Calculated properties

## amorphous InGaZnO4 capped with amorphous SiO2 (model no. 2), In atom (bonded to 5 O at 2.03 to 2.20 Å; 4.3 Å from the defect's centre; 1.4 Å into the amorphous InGaZnO4 from the interface) at an O vacancy with added H (charge +3; 0.3 Å into the amorphous InGaZnO4 from the interface) in a stack
PBEsol ΔSCF on HSE06 geometries results
remark: atoms' shifts narrowly missed their lab check; one small model of the interface; includes a wider rearrangement of the stack; atoms move off their sites; the passivant doesn't stay bonded at the defect; a final state kept from drawing electrons into an empty level
ΔE_B(In 3d) referenced to the average line position inside the a-InGaZnO4 layer without the defect: 1.00 eV
initial-state term of the In 3d XPS chemical shift, measured from the mean peak position within the amorphous InGaZnO4 layer of the model without the defect: 0.88 eV
total minus initial-state In 3d BE shift, both measured from the mean line inside the amorphous InGaZnO4 with the defect absent: 0.12 eV

## zinc-blende InP (F-43m), Sn on In's site next to a vacancy of P, charge +2, atom: In with 3 P at 2.50 to 2.51 Å, 2.9 Å from the defect
HSE06 ΔSCF on r²SCAN geometries results
remark: such values missed their lab check, which had only other elements; one k-point can split like atoms by about 0.3 eV
ΔBE(In 3d) vs. defect-free bulk: 1.02 eV

## amorphous In-Ga-Zn oxide (In:Ga:Zn = 1:2:1), In atom (neighbours O at 2.13, 2.15, 2.17, 2.24, 2.31, 2.37 and 2.59 Å; nearest metal Ga at 3.00 Å), defect-free, quenched sample 5
r²SCAN ΔSCF results
remark: not checked against measurements; a learned potential made the glass
XPS chemical shift ΔE_b of the In 3d level relative to its mean in the defect-free film: -0.14 eV

## amorphous ternary oxide containing indium and zinc in a mole ratio of 1 to 2, In atom (with a share of the trapped electrons; neighbours O at 2.14, 2.22, 2.24 and 2.46 Å; nearest metal Zn at 2.69 Å; 2.37 Å from the defect) at an O vacancy (charge 0; the missing O was bonded to 1 In and 3 Zn; nearest metals Zn at 1.7 Å, In at 2.4 Å, Zn at 2.4 Å, Zn at 2.7 Å and Zn at 3.0 Å)
HSE06 ΔSCF on r²SCAN geometries results
remark: not checked against measurements; a learned potential made the glass
XPS chemical shift ΔE_b of the In 3d level relative to its mean in the defect-free film: 0.02 eV

## amorphous In-Ga-Zn oxide (In:Ga:Zn = 2:1:2), In atom (neighbours O at 1.99, 2.02, 2.15 and 2.18 Å; nearest metal Zn at 3.09 Å; 1.69 Å from the defect) at an O vacancy (charge +2; the missing O was bonded to 2 In and 1 Zn; nearest metals In at 1.7 Å, In at 2.4 Å, Zn at 2.8 Å, Ga at 3.1 Å and Zn at 3.5 Å)
HSE06 ΔSCF on r²SCAN geometries results
remark: not checked against measurements; a learned potential made the glass; without the cell's charged background, about 0.2 eV higher per unit of positive charge
XPS chemical shift ΔE_b of the In 3d level relative to its mean in the defect-free film: 0.49 eV

## amorphous ternary oxide containing indium and zinc in a mole ratio of 2 to 1, In atom (neighbours O at 2.06, 2.09, 2.09, 2.09 and 2.28 Å; nearest metal In at 3.25 Å; 2.26 Å from the defect) at an O vacancy (charge +2; the missing O was bonded to 3 In and 1 Zn; nearest metals In at 2.3 Å, In at 2.3 Å, In at 2.6 Å, Zn at 2.7 Å and In at 3.3 Å)
HSE06 ΔSCF on r²SCAN geometries results
remark: not checked against measurements; a learned potential made the glass; includes a lasting rearrangement of the glass; without the cell's charged background, about 0.2 eV higher per unit of positive charge
XPS chemical shift ΔE_b of the In 3d level relative to its mean in the defect-free film: 0.13 eV

## In-Ga-Zn oxide (amorphous, 3:1:2 metal atomic ratio), In atom (with a share of the trapped electrons; neighbours O at 2.13, 2.21, 2.28 and 2.43 Å; H at 2.22 Å; nearest metal In at 2.73 Å; 1.96 Å from the defect) at an O vacancy holding one H (charge -1; as H on metal; the missing O was bonded to 3 In and 1 Ga; nearest metals In at 2.0 Å, Ga at 2.1 Å, In at 2.2 Å, In at 2.2 Å and Zn at 3.3 Å)
r²SCAN ΔSCF results
remark: not checked against measurements; a learned potential made the glass; it may ionize in a larger cell; metals trap two of the electrons, and in HSE06 such forms are almost never as stable as charge +1; without the cell's charged background, about 0.2 eV higher per unit of positive charge
XPS chemical shift ΔE_b of the In 3d level relative to its mean in the defect-free film: -0.47 eV

## amorphous ternary oxide containing indium and gallium in a mole ratio of 2 to 1, nearest metal to an H on metal at an O vacancy holding one H (charge -1; with two electrons trapped on metals)
r²SCAN ΔSCF results
remark: not checked against measurements; a learned potential made the glass; without the cell's charged background, about 0.2 eV higher per unit of positive charge; most sites may ionize in a larger cell; some sites include a lasting rearrangement of the glass; most sites are probably less stable than at charge +1
mean In 3d core-level binding-energy shift over 8 In sites (relative to the In mean in the defect-free film): -0.11 eV
In 3d BE shift vs. the defect-free film's In mean (lowest of 8 In sites): -0.48 eV
In 3d BE shift vs. the defect-free film's In mean (highest of 8 sites occupied by In): 0.59 eV

## In-Ga-Zn oxide (amorphous, 1:4:1 metal atomic ratio), In atom (with a share of the trapped electrons; neighbours O at 2.19 and 2.22 Å; nearest metal Ga at 3.28 Å; 2.49 Å from the defect) at an O vacancy holding one H (charge -1; as H on metal; the missing O was bonded to 1 In and 2 Ga; nearest metals Ga at 1.8 Å, Ga at 2.0 Å, In at 2.5 Å, Zn at 3.3 Å and Ga at 3.4 Å)
r²SCAN ΔSCF results
remark: not checked against measurements; a learned potential made the glass; it may ionize in a larger cell; metals trap two of the electrons, and in HSE06 such forms are almost never as stable as charge +1; without the cell's charged background, about 0.2 eV higher per unit of positive charge
XPS chemical shift ΔE_b of the In 3d level relative to its mean in the defect-free film: -1.07 eV

## amorphous InGaZnO4 (cooled at 3 K/ps), metal atom (of those within 4 Å) whose 1s level changes most at an O vacancy (charge +2)
LAK ΔSCF on r²SCAN geometries results
remark: not checked against measurements; a learned potential made the glass; without the cell's charged background, about 0.2 eV higher per unit of positive charge; some sites include a lasting rearrangement of the glass
mean In 3d core-level binding-energy shift over 15 In sites (relative to the In mean in the defect-free film): 0.32 eV
In 3d BE shift vs. the defect-free film's In mean (lowest of 15 In sites): -0.01 eV
In 3d BE shift vs. the defect-free film's In mean (highest of 15 sites occupied by In): 0.96 eV
avg. ΔBE(In 3d) (5 sites bonded to 4 O, vs. mean In BE of the defect-free film): 0.41 eV
avg. ΔBE(In 3d) (7 sites bonded to 5 O, vs. mean In BE of the defect-free film): 0.27 eV
avg. ΔBE(In 3d) (3 sites bonded to 6 O, vs. mean In BE of the defect-free film): 0.24 eV

## a-Al2O3/a-InGaZnO4 stack, In atom (bonded to 5 O at 2.04 to 2.32 Å; 3.2 Å from the defect's centre; 0.9 Å into the amorphous InGaZnO4 from the interface) at an O vacancy with added N (charge +4; spin moment 1 μB; 3.4 Å into the amorphous InGaZnO4 from the interface) in a stack
r²SCAN ΔSCF on HSE06 geometries results
remark: atoms' shifts narrowly missed their lab check; one small model of the interface; the mean of any spin-split line; includes a wider rearrangement of the stack; an unsure alignment; atoms move off their sites; the defect has rebonded away from its first site
In 3d chemical shift relative to the same atom in the absence of the defect: 0.56 eV

## CuAu-I ordered InGaAs2 (P-4m2), Te on As's site next to a vacancy of In, In and Ga in alternate (001) planes (the real alloy is mostly random), charge -2, atom: In with 3 As at 2.62 to 2.63 Å and 1 Te at 2.81 Å, 2.8 Å from the defect
r²SCAN ΔSCF results
remark: such values missed their lab check, which had only other elements; one k-point can split like atoms by about 0.3 eV
ΔBE(In 3d) vs. defect-free bulk: -0.27 eV
In 3d initial-state CLS vs. defect-free bulk: -0.25 eV
final-state contribution to the In 3d core-level shift relative to the perfect crystal: -0.02 eV

## amorphous ternary oxide containing indium and gallium in a mole ratio of 3 to 1, In atom (neighbours O at 2.07, 2.11, 2.15, 2.18, 2.26 and 2.40 Å; nearest metal In at 3.16 Å; 3.19 Å from the defect) at interstitial H (charge +1; as a hydroxyl; nearest metals In at 2.5 Å, In at 2.7 Å, In at 2.9 Å, In at 3.2 Å and In at 3.3 Å)
HSE06 ΔSCF on r²SCAN geometries results
remark: not checked against measurements; a learned potential made the glass; without the cell's charged background, about 0.2 eV higher per unit of positive charge
XPS chemical shift ΔE_b of the In 3d level relative to its mean in the defect-free film: 0.09 eV

## In-Ga-Zn oxide (amorphous, 10:1:1 metal atomic ratio), In atom (with a share of the trapped electrons; neighbours O at 2.05, 2.23, 2.28, 2.41 and 2.53 Å; nearest metal In at 2.75 Å; 2.81 Å from the defect) at an O vacancy holding one H (charge -1; as H on metal; the missing O was bonded to 4 In; nearest metals In at 2.0 Å, In at 2.4 Å, Zn at 2.6 Å, In at 2.8 Å and In at 2.8 Å)
r²SCAN ΔSCF results
remark: not checked against measurements; a learned potential made the glass; it may ionize in a larger cell; metals trap two of the electrons, and in HSE06 such forms are almost never as stable as charge +1; includes a lasting rearrangement of the glass; without the cell's charged background, about 0.2 eV higher per unit of positive charge
XPS chemical shift ΔE_b of the In 3d level relative to its mean in the defect-free film: -0.19 eV

## In-Ga-Zn oxide (amorphous, 4:1:1 metal atomic ratio), In atom (neighbours O at 2.08, 2.12, 2.15, 2.17, 2.35 and 2.39 Å; nearest metal In at 3.07 Å), defect-free quenched configuration #5
LAK ΔSCF on r²SCAN geometries results
remark: not checked against measurements; a learned potential made the glass
XPS chemical shift ΔE_b of the In 3d level relative to its mean in the defect-free film: -0.14 eV

## amorphous In-Ga-Zn oxide (In:Ga:Zn = 3:1:1), In atom (neighbours O at 2.10, 2.14, 2.17, 2.19, 2.35 and 2.43 Å; nearest metal Ga at 2.87 Å; 2.62 Å from the defect) at interstitial H (charge +1; as a hydroxyl; nearest metals Zn at 2.3 Å, In at 2.6 Å, In at 2.6 Å, In at 2.6 Å and In at 3.0 Å)
r²SCAN ΔSCF results
remark: not checked against measurements; a learned potential made the glass; the structure isn't a minimum in HSE06; includes a lasting rearrangement of the glass; without the cell's charged background, about 0.2 eV higher per unit of positive charge
XPS chemical shift ΔE_b of the In 3d level relative to its mean in the defect-free film: 0.68 eV

## amorphous ternary oxide containing indium and zinc in a mole ratio of 5 to 1, In atom (neighbours O at 2.15, 2.17, 2.21, 2.25 and 2.30 Å; H at 1.88 Å; nearest metal In at 3.07 Å; 1.88 Å from the defect) at an O vacancy holding one H (charge +1; as H on metal; the missing O was bonded to 3 In; nearest metals In at 1.9 Å, In at 2.0 Å, In at 2.1 Å, Zn at 3.5 Å and In at 3.5 Å)
r²SCAN ΔSCF results
remark: not checked against measurements; a learned potential made the glass; without the cell's charged background, about 0.2 eV higher per unit of positive charge
XPS chemical shift ΔE_b of the In 3d level relative to its mean in the defect-free film: 0.18 eV

## In-Ga-Zn oxide (amorphous, 5:1:6 metal atomic ratio), In atom (with a share of the trapped electrons; neighbours O at 2.07, 2.12, 2.14 and 2.16 Å; nearest metal In at 3.02 Å; 1.91 Å from the defect) at an O vacancy (charge 0; the missing O was bonded to 2 In and 2 Zn; nearest metals In at 1.8 Å, In at 1.9 Å, Zn at 2.0 Å, Zn at 2.6 Å and Ga at 3.7 Å)
r²SCAN ΔSCF results
remark: not checked against measurements; a learned potential made the glass
XPS chemical shift ΔE_b of the In 3d level relative to its mean in the defect-free film: 0.11 eV

## In-Ga-Zn oxide (amorphous, 3:2:1 metal atomic ratio), metal with a share of the trapped electrons at an O vacancy (charge 0)
HSE06 ΔSCF on r²SCAN geometries results
remark: not checked against measurements; a learned potential made the glass; some sites may ionize in a larger cell; some sites aren't minima in HSE06; some sites include a lasting rearrangement of the glass
mean In 3d core-level binding-energy shift over 28 In sites (relative to the In mean in the defect-free film): -0.46 eV
In 3d BE shift vs. the defect-free film's In mean (lowest of 28 In sites): -1.20 eV
In 3d BE shift vs. the defect-free film's In mean (highest of 28 sites occupied by In): 0.22 eV
In 3d binding energy shift scatter (1σ, 28 sites where the selected atom is In): 0.32 eV
avg. ΔBE(In 3d) (5 sites bonded to 3 O, vs. mean In BE of the defect-free film): -0.42 eV
avg. ΔBE(In 3d) (14 sites bonded to 4 O, vs. mean In BE of the defect-free film): -0.48 eV

## amorphous Al2O3 on amorphous In3GaZn2O8, In atom (bonded to 4 O at 2.06 to 2.35 Å and 1 C at 2.17 Å; bonded to the added C; 0.8 Å into the amorphous In3GaZn2O8 from the interface) at C on O's site with added H (charge +5; 0.7 Å into the amorphous In3GaZn2O8 from the interface) in a stack
r²SCAN ΔSCF on HSE06 geometries results
remark: atoms' shifts narrowly missed their lab check; one small model of the interface; includes a wider rearrangement of the stack; an unsure alignment; atoms move off their sites
ΔE_B(In 3d) referenced to the average line position inside the a-In3GaZn2O8 layer without the defect: 0.74 eV

## amorphous In-Ga oxide (In:Ga = 1:1), random atom, defect-free
HSE06 ΔSCF on r²SCAN geometries results
remark: not checked against measurements; a learned potential made the glass
In 3d BE shift vs. the defect-free film's In mean (average of 16 sites): -0.11 eV
In 3d core-level binding energy shift relative to the In average in the defect-free film (minimum over 16 sites): -0.75 eV
In 3d chemical shift with respect to the average In 3d binding energy in the defect-free film, highest of 16 sites: 0.51 eV
In 3d XPS BE shift variability between sites (1 SD, n = 16): 0.28 eV
avg. ΔBE(In 3d) (5 sites bonded to 5 O, vs. mean In BE of the defect-free film): 0.02 eV
avg. ΔBE(In 3d) (10 sites bonded to 6 O, vs. mean In BE of the defect-free film): -0.15 eV

## amorphous Al2O3 on amorphous InGa3Zn2O8, In atom (bonded to 6 O at 2.06 to 2.41 Å; 2.3 Å from the defect's centre; 5.4 Å into the amorphous InGa3Zn2O8 from the other interface) at an O vacancy (charge 0; 6.5 Å into the amorphous InGa3Zn2O8 from the interface) in a stack
PBEsol ΔSCF on HSE06 geometries results
remark: atoms' shifts narrowly missed their lab check; one small model of the interface
In 3d chemical shift relative to the same atom in the absence of the defect: 0.07 eV
initial-state part of the defect-induced In 3d BE shift (same atom, with vs. without the defect): 0.29 eV
final-state contribution to the In 3d core-level shift relative to the same atom without the defect: -0.22 eV

## a-HfO2/a-In2O3 stack, In atom (bonded to 5 O at 2.08 to 2.21 Å and 1 N at 2.27 Å; bonded to the added N; 3.4 Å into the amorphous In2O3 from the interface) at an O vacancy with added N (charge +5; 1.6 Å into the amorphous In2O3 from the interface) in a stack
HSE06 ΔSCF results
remark: atoms' shifts narrowly missed their lab check; one small model of the interface; includes a wider rearrangement of the stack; atoms move off their sites
In 3d chemical shift relative to the same atom in the absence of the defect: 0.90 eV

## In-Ga-Zn oxide (amorphous, 2:1:3 metal atomic ratio), In atom (with a share of the trapped electrons; neighbours O at 2.12, 2.28, 2.34, 2.38 and 2.43 Å; nearest metal Zn at 2.77 Å; 2.74 Å from the defect) at interstitial H (charge -1; as a hydroxyl; nearest metals Zn at 2.5 Å, In at 2.5 Å, Zn at 2.5 Å, Zn at 2.6 Å and In at 2.7 Å)
LAK ΔSCF on r²SCAN geometries results
remark: not checked against measurements; a learned potential made the glass; it may ionize in a larger cell; metals trap two of the electrons, and in HSE06 such forms are almost never as stable as charge +1; without the cell's charged background, about 0.2 eV higher per unit of positive charge
XPS chemical shift ΔE_b of the In 3d level relative to its mean in the defect-free film: -0.85 eV

## amorphous ternary oxide containing indium and gallium in a mole ratio of 1 to 2, In atom (neighbours O at 2.02, 2.07, 2.10, 2.20 and 2.30 Å; nearest metal Ga at 3.01 Å; 2.72 Å from the defect) at an O vacancy (charge +2; the missing O was bonded to 3 In and 1 Ga; nearest metals Ga at 2.3 Å, In at 2.3 Å, In at 2.4 Å, In at 2.7 Å and Ga at 2.9 Å)
HSE06 ΔSCF on r²SCAN geometries results
remark: not checked against measurements; a learned potential made the glass; without the cell's charged background, about 0.2 eV higher per unit of positive charge
XPS chemical shift ΔE_b of the In 3d level relative to its mean in the defect-free film: 0.06 eV

## non-crystalline In2O3, In atom (neighbours O at 2.01, 2.10, 2.15, 2.22 and 2.51 Å; nearest metal In at 3.15 Å; 2.44 Å from the defect) at an O vacancy (charge +2; the missing O was bonded to 3 In; nearest metals In at 2.1 Å, In at 2.2 Å, In at 2.4 Å, In at 2.8 Å and In at 3.3 Å)
LAK ΔSCF on r²SCAN geometries results
remark: not checked against measurements; a learned potential made the glass; without the cell's charged background, about 0.2 eV higher per unit of positive charge
XPS chemical shift ΔE_b of the In 3d level relative to its mean in the defect-free film: 0.60 eV